Calculated properties

Within r2SCAN meta-GGA, neutral lanthanum on the yttrium site (La$_{\mathrm{Y}}$) in tetragonal LaYInGa (P4mm) (32-atom simulation cell) is found to have an electronic density of states near the Fermi level (within about 0.4 eV) of 0.557 states/eV per atom.
Within r2SCAN meta-GGA, neutral magnesium on the calcium site (Mg$_{\mathrm{Ca}}$) in tetragonal Ca$_4$Mg (I4/m) (25-atom simulation cell) is found to have an electronic density of states near the Fermi level (within about 0.4 eV) of 1.004 states/eV per atom.
Within r2SCAN meta-GGA, an iron substitutional on copper (Fe$_{\mathrm{Cu}}$) in tetragonal CuCr$_2$Te$_4$ (I4$_1$/amd) (1 in every 4 substituted) (remark: doubtful) is found to have an electronic density of states near the Fermi level (within about 0.4 eV) of 0.298 states/eV per atom, a degree of spin polarisation around E$_F$ of 17.40 % and a total spin moment per cell of 26.04 μB.
A gold substitutional on iron (Au$_{\mathrm{Fe}}$) in tetragonal Fe$_2$B (1 in every 16 substituted) was studied in DFT (PBEsol), where its electronic density of states near the Fermi level (within about 0.4 eV) equals 0.815 states/eV per atom, its degree of spin polarisation around E$_F$ equals -14.94 %, its total spin moment per cell equals 25.98 μB and its max. atomic spin moment m$_s$ equals 1.934 μB.